Computed values

Formula & Symmetry & Theory & Remark & Result \\
\hline
Sr$_{3}$Zn$_{2}$Ga & #15 & r²SCAN & - & average volume per atom 31.1 Å^3/atom \\
PbCd$_{7}$Be$_{8}$O$_{16}$ & #82 & r2SCANh & - & net spin moment 0.00 μB/atom \\
Hf$_{2}$MoPd & #123 & r²SCAN & - & D$_{calc}$ 12.86 g cm⁻³; energy relative to competing phases -28 meV/atom; cohesive energy 6.07 eV per atom; Fermi-level density of states 0.61 per eV per atom \\
Gd2FeSbO7 & Imma & r2SCAN+U & the magnetic order is undecided & net spin moment 0.00 μB/atom \\